First-principles data

* NbSi5C6 in P3m1, -0.8% biaxial strain in the (0001) plane: GFN1-xTB (tight binding) mean atomic volume 11.6 Å^3/atom
* MgHg4O5 in R3m: DFT-LDA mean atomic volume 15.4 Å^3/atom